{"compound": "Ca2AuGa4Al3", "space_group": "P-4m2", "method": "r²SCAN", "average atomic basin volume of calcium from Bader analysis [Å^3]": 14.6, "average atomic basin volume of gold from Bader analysis [Å^3]": 27.1, "average atomic basin volume of gallium from Bader analysis [Å^3]": 25.9, "average atomic basin volume of aluminum from Bader analysis [Å^3]": 13.1}
{"compound": "trisodium dithiophosphate", "space_group": "Pbca, orthorhombic", "method": "r²SCAN", "average atomic basin volume of sodium from Bader analysis [Å^3]": 9.3, "average atomic basin volume of phosphorus from Bader analysis [Å^3]": 6.0, "average atomic basin volume of oxygen from Bader analysis [Å^3]": 18.4, "average atomic basin volume of sulfur from Bader analysis [Å^3]": 36.5}
{"compound": "VNbS5", "space_group": "P2_1/m, monoclinic", "method": "r2SCAN+rVV10", "average atomic basin volume of niobium from Bader analysis [Å^3]": 11.6, "average atomic basin volume of vanadium from Bader analysis [Å^3]": 9.1, "average atomic basin volume of sulfur from Bader analysis [Å^3]": 22.3}
{"compound": "PtRh4Fe", "space_group": "P4/mmm, tetragonal", "method": "r²SCAN", "average atomic basin volume of iron from Bader analysis [Å^3]": 10.2, "average atomic basin volume of rhodium from Bader analysis [Å^3]": 14.2, "average atomic basin volume of platinum from Bader analysis [Å^3]": 15.6}
{"compound": "Co3Ta", "space_group": "I4/mmm, tetragonal", "method": "r²SCAN", "average atomic basin volume of tantalum from Bader analysis [Å^3]": 12.6, "average atomic basin volume of cobalt from Bader analysis [Å^3]": 12.0}
{"compound": "W5VTa4", "space_group": "P4/mmm, tetragonal", "method": "r²SCAN", "average atomic basin volume of tantalum from Bader analysis [Å^3]": 14.6, "average atomic basin volume of vanadium from Bader analysis [Å^3]": 10.6, "average atomic basin volume of tungsten from Bader analysis [Å^3]": 18.9}
{"compound": "Mn2TaSi", "space_group": "Fm-3m", "method": "r²SCAN", "average atomic basin volume of manganese from Bader analysis [Å^3]": 11.5, "average atomic basin volume of tantalum from Bader analysis [Å^3]": 13.0, "average atomic basin volume of silicon from Bader analysis [Å^3]": 13.6}
{"compound": "SnGaAu6Sr2", "space_group": "Pmmn, orthorhombic", "method": "r²SCAN", "average atomic basin volume of strontium from Bader analysis [Å^3]": 19.9, "average atomic basin volume of gold from Bader analysis [Å^3]": 26.5, "average atomic basin volume of gallium from Bader analysis [Å^3]": 15.4, "average atomic basin volume of tin from Bader analysis [Å^3]": 24.9}
{"compound": "NiP3", "space_group": "Im-3", "method": "r²SCAN", "average atomic basin volume of nickel from Bader analysis [Å^3]": 10.8, "average atomic basin volume of phosphorus from Bader analysis [Å^3]": 16.1}
{"compound": "Ga2AuHf2", "space_group": "P4/mbm, tetragonal", "method": "r²SCAN", "average atomic basin volume of hafnium from Bader analysis [Å^3]": 15.4, "average atomic basin volume of gold from Bader analysis [Å^3]": 24.6, "average atomic basin volume of gallium from Bader analysis [Å^3]": 16.9}
{"compound": "ordered CaMg0.2Zn0.8", "space_group": "P4/mmm, tetragonal", "method": "r²SCAN", "average atomic basin volume of calcium from Bader analysis [Å^3]": 16.0, "average atomic basin volume of magnesium from Bader analysis [Å^3]": 39.8, "average atomic basin volume of zinc from Bader analysis [Å^3]": 34.3}
{"compound": "MoW2V3", "space_group": "Cmmm, orthorhombic", "method": "r²SCAN", "average atomic basin volume of vanadium from Bader analysis [Å^3]": 11.2, "average atomic basin volume of tungsten from Bader analysis [Å^3]": 18.3, "average atomic basin volume of molybdenum from Bader analysis [Å^3]": 17.0}
{"compound": "AlAg3Mg2", "space_group": "Cmcm, orthorhombic", "method": "r²SCAN", "average atomic basin volume of magnesium from Bader analysis [Å^3]": 6.4, "average atomic basin volume of silver from Bader analysis [Å^3]": 24.1, "average atomic basin volume of aluminum from Bader analysis [Å^3]": 20.7}
{"compound": "SmKP2S6", "space_group": "P2_1, monoclinic", "method": "r²SCAN", "average atomic basin volume of potassium from Bader analysis [Å^3]": 21.7, "average atomic basin volume of samarium from Bader analysis [Å^3]": 17.9, "average atomic basin volume of phosphorus from Bader analysis [Å^3]": 10.8, "average atomic basin volume of sulfur from Bader analysis [Å^3]": 30.5}
{"compound": "Na2W2O7", "space_group": "Cmce", "method": "r²SCAN", "average atomic basin volume of sodium from Bader analysis [Å^3]": 8.7, "average atomic basin volume of tungsten from Bader analysis [Å^3]": 10.6, "average atomic basin volume of oxygen from Bader analysis [Å^3]": 17.0}
{"compound": "Ga9Ru3La2", "space_group": "Cmcm, orthorhombic", "method": "r²SCAN", "average atomic basin volume of lanthanum from Bader analysis [Å^3]": 20.8, "average atomic basin volume of ruthenium from Bader analysis [Å^3]": 20.1, "average atomic basin volume of gallium from Bader analysis [Å^3]": 16.0}
{"compound": "VYF5", "space_group": "C2/c, monoclinic", "method": "r2SCAN+U", "average atomic basin volume of yttrium from Bader analysis [Å^3]": 12.3, "average atomic basin volume of vanadium from Bader analysis [Å^3]": 10.9, "average atomic basin volume of fluorine from Bader analysis [Å^3]": 16.2}
{"compound": "Ru4MgSi3", "space_group": "P4/mmm, tetragonal", "method": "r²SCAN", "average atomic basin volume of magnesium from Bader analysis [Å^3]": 4.5, "average atomic basin volume of ruthenium from Bader analysis [Å^3]": 16.5, "average atomic basin volume of silicon from Bader analysis [Å^3]": 10.3}
{"compound": "Al2Fe3B2", "space_group": "P2/m, monoclinic", "method": "r²SCAN", "average atomic basin volume of iron from Bader analysis [Å^3]": 13.2, "average atomic basin volume of aluminum from Bader analysis [Å^3]": 6.4, "average atomic basin volume of boron from Bader analysis [Å^3]": 8.3}
{"compound": "FeMn3KO8", "space_group": "Cm, monoclinic", "method": "r2SCAN+U", "average atomic basin volume of potassium from Bader analysis [Å^3]": 17.3, "average atomic basin volume of manganese from Bader analysis [Å^3]": 6.7, "average atomic basin volume of iron from Bader analysis [Å^3]": 7.4, "average atomic basin volume of oxygen from Bader analysis [Å^3]": 11.9}
{"compound": "ordered Sn3PTe0.5Se1.5", "space_group": "C2/m, monoclinic", "method": "r2SCAN+rVV10", "average atomic basin volume of tin from Bader analysis [Å^3]": 22.4, "average atomic basin volume of phosphorus from Bader analysis [Å^3]": 25.5, "average atomic basin volume of tellurium from Bader analysis [Å^3]": 33.4, "average atomic basin volume of selenium from Bader analysis [Å^3]": 29.0}
{"compound": "Co2MoSi", "space_group": "P4/mmm", "method": "r²SCAN", "average atomic basin volume of cobalt from Bader analysis [Å^3]": 11.4, "average atomic basin volume of molybdenum from Bader analysis [Å^3]": 13.9, "average atomic basin volume of silicon from Bader analysis [Å^3]": 9.5}
{"compound": "bromine monofluoride", "space_group": "P2_12_12_1, orthorhombic", "method": "r2SCAN+rVV10", "average atomic basin volume of bromine from Bader analysis [Å^3]": 28.1, "average atomic basin volume of fluorine from Bader analysis [Å^3]": 15.4}
{"compound": "YSc11", "space_group": "P6/mmm", "method": "r²SCAN", "average atomic basin volume of yttrium from Bader analysis [Å^3]": 32.8, "average atomic basin volume of scandium from Bader analysis [Å^3]": 25.3}
{"compound": "antimony(III) oxyfluoride", "space_group": "Pnma, orthorhombic", "method": "r2SCAN+rVV10", "average atomic basin volume of antimony from Bader analysis [Å^3]": 18.3, "average atomic basin volume of oxygen from Bader analysis [Å^3]": 11.6, "average atomic basin volume of fluorine from Bader analysis [Å^3]": 13.3}
{"compound": "MnCoCuTe3", "space_group": "P2_1/m, monoclinic", "method": "r2SCAN+rVV10", "average atomic basin volume of copper from Bader analysis [Å^3]": 14.0, "average atomic basin volume of cobalt from Bader analysis [Å^3]": 12.6, "average atomic basin volume of manganese from Bader analysis [Å^3]": 12.4, "average atomic basin volume of tellurium from Bader analysis [Å^3]": 34.3}
{"compound": "HT-TiTbGe", "method": "r²SCAN", "average atomic basin volume of terbium from Bader analysis [Å^3]": 19.3, "average atomic basin volume of titanium from Bader analysis [Å^3]": 14.9, "average atomic basin volume of germanium from Bader analysis [Å^3]": 29.5}
{"compound": "AmCs2Cl4", "space_group": "I4/mmm, tetragonal", "method": "r2SCAN+rVV10", "average atomic basin volume of cesium from Bader analysis [Å^3]": 40.8, "average atomic basin volume of americium from Bader analysis [Å^3]": 22.0, "average atomic basin volume of chlorine from Bader analysis [Å^3]": 36.4}
{"compound": "Ga3Pt2Mg3", "space_group": "Cmcm, orthorhombic", "method": "r²SCAN", "average atomic basin volume of magnesium from Bader analysis [Å^3]": 6.5, "average atomic basin volume of platinum from Bader analysis [Å^3]": 30.7, "average atomic basin volume of gallium from Bader analysis [Å^3]": 20.6}
{"compound": "Co3HfB2", "space_group": "P6/mmm, hexagonal", "method": "r²SCAN", "average atomic basin volume of hafnium from Bader analysis [Å^3]": 12.2, "average atomic basin volume of cobalt from Bader analysis [Å^3]": 10.7, "average atomic basin volume of boron from Bader analysis [Å^3]": 7.9}
{"compound": "Mn2NbTi", "space_group": "P4/mmm, tetragonal", "method": "r²SCAN", "average atomic basin volume of titanium from Bader analysis [Å^3]": 10.0, "average atomic basin volume of niobium from Bader analysis [Å^3]": 14.3, "average atomic basin volume of manganese from Bader analysis [Å^3]": 15.3}
{"compound": "C10H11Cl2N3Pd", "space_group": "P-1", "method": "r2SCAN+rVV10", "average atomic basin volume of palladium from Bader analysis [Å^3]": 19.2, "average atomic basin volume of carbon from Bader analysis [Å^3]": 9.8, "average atomic basin volume of nitrogen from Bader analysis [Å^3]": 11.3, "average atomic basin volume of hydrogen from Bader analysis [Å^3]": 5.8, "average atomic basin volume of chlorine from Bader analysis [Å^3]": 30.6}